First-principles data

Within transition-state theory on optB88-vdW//r2SCAN+rVV10 (no better than guessing on published processes), the initial uptake of tricarbonyl(2,3-dimethylbutadiene)ruthenium after the inhibitor aniline (100 Pa; a full layer wherever it stays) on TiN(100) (bare) vs. a-Si3N4 (NH2: 4.3 nm⁻², NH: 4.3 nm⁻²) (under 10 Pa of precursor) (remark: r2SCAN+rVV10 missed its lab check on sticking probabilities; first steps on ideal surfaces, not a film's selectivity; one patch of a glass that a learned potential made; the slab has a lower form; this approach missed its lab check on selectivity; uptake on TiN(100) is rough) is found to have a log10 of the uptake rate on TiN(100) over that on Si3N4 (150 °C) of -33.7, a log10 of the uptake rate on TiN(100) over that on Si3N4 (250 °C) of -27.7 and a log10 of the uptake rate on TiN(100) over that on Si3N4 (350 °C) of -23.7.